DFT results

crystal  method  remark  rate per path of descending the step by a hop (25 °C) [s⁻¹]  rate per path of descending the step by a hop (100 °C) [s⁻¹]  rate per path of descending the step by a hop (250 °C) [s⁻¹]  rate per path of descending the step by a hop (400 °C) [s⁻¹]
a single Au adatom at an A step (with a square microfacet) of Cu(111)  transition-state theory on PBEsol with r2SCAN+rVV10's prefactor  the same calculation in r2SCAN+rVV10 missed its lab check on barriers  4000  200000  1.8e+07  2.1e+08
a single Rh adatom at a B step (with a triangular microfacet), with Ta in every second site of its edge, of Rh(111)  transition-state theory on PBEsol  the same calculation in r2SCAN+rVV10 missed its lab check on barriers; the added element's arrangement is assumed  2700  160000  1.7e+07  2.3e+08
a single Ru adatom at a B step (with a triangular microfacet), with Mg in every third site of its edge, of Ru(0001)  transition-state theory on RPBE with PBEsol's prefactor  the same calculation in r2SCAN+rVV10 missed its lab check on barriers; the adatom is metastable, as it's lower once it enters or rearranges the surface; functionals disagree on its spin; the added element's arrangement is assumed  0.22  97  98000  4.6e+06